Calculated properties

r2SCAN gives the O 1s core level of Ca3SiO in Pnma (reference: IrO2, in space group 136) a binding energy from the valence band top of 530.49 eV, a binding energy shift of 0.49 eV, an initial state part of the shift of -0.58 eV and a screening part of the shift of 1.07 eV. r2SCAN predicts that the Te 3d core level of stannite-type Cu2CdGeTe4 (reference: NiTe2, in space group 164) has a binding energy from the valence band top of 572.92 eV, a binding energy shift of 0.30 eV, an initial state part of the shift of -0.39 eV and a screening part of the shift of 0.69 eV. HSE06 gives the Bi 4f7/2 core level of Bi2MgHfO6 in P21/c a binding energy from the valence band top of 155.66 eV. HSE06 gives the Sb 3d5/2 core level of monoclinic Ag3SbBr2F6 in C2/m, monoclinic a binding energy from the valence band top of 527.68 eV. r2SCAN gives the As 3d core level of β-As2Te3 in R-3m (reference: arsenic, in space group 166) a binding energy from the valence band top of 41.63 eV, a binding energy shift of -0.07 eV, an initial state part of the shift of 0.06 eV and a screening part of the shift of -0.13 eV. HSE06 gives the S 2p3/2 core level of tetragonal GeS2 in I-42d, tetragonal a binding energy from the valence band top of 160.25 eV. r2SCAN predicts that the O 1s core level of tetragonal Zr3GeO8 in I-42m, tetragonal (reference: IrO2, in space group 136) has a binding energy from the valence band top of 528.07 eV, a binding energy shift of -1.93 eV, an initial state part of the shift of -3.50 eV and a screening part of the shift of 1.57 eV. r2SCAN gives the Ca 2p core level of inverse perovskite Ca3SnO (reference: calcium, in space group 225) a binding energy from the valence band top of 346.06 eV, a binding energy shift of -0.14 eV, an initial state part of the shift of -0.86 eV and a screening part of the shift of 0.72 eV. HSE06 gives the Sn 3d5/2 core level of ilmenite-type ZnSnO3 in R-3 a binding energy from the valence band top of 480.86 eV. r2SCAN gives the O 1s core level of orthorhombic La2Cu2O5 in Pbam, orthorhombic (reference: IrO2, in space group 136) a binding energy from the valence band top of 528.72 eV, a binding energy shift of -1.28 eV, an initial state part of the shift of -2.07 eV and a screening part of the shift of 0.78 eV. HSE06 predicts that the Se 3d5/2 core level of γ-MnSe has a binding energy from the valence band top of 52.25 eV. HSE06 predicts that the Ag 3d5/2 core level of AgCd2GaS4 in Pmn21 has a binding energy from the valence band top of 364.52 eV.